zinc-blende boron nitride, vanadium incorporated on the B sublattice, charge +1, spin 1/2, about D2d symmetry, nucleus: B with 4 N at 1.53 to 1.57 Å, 2.63 Å from the atom with the most spin, mean of 8 alike by PBEsol on HSE06 geometries (remark: not a gapped ground state in this method) → a_iso(¹¹B) 11.4 MHz, dipolar hyperfine coupling T of ¹¹B (A∥ = a_iso + 2T) 1.63 MHz, ¹¹B quadrupolar coupling constant C_Q -0.42 MHz, N↑ − N↓ in the atom's Voronoi cell 0.008 electrons
C in Fd-3m, B on C's site next to Sn on C's site, charge 0, spin 1/2, about C3v symmetry, nucleus: B with 3 C at 1.54 Å and 1 Sn at 1.94 Å, part of the defect and with the most spin by r²SCAN on HSE06 geometries (remark: in a test radical the isotropic part was over 25% off the all-electron value) → a_iso(¹¹B) 108 MHz, dipolar hyperfine coupling T of ¹¹B (A∥ = a_iso + 2T) 31.3 MHz